LaYTi2O6 (Fm-3m)
functional: RPBE
energy of formation: -2.87 eV/atom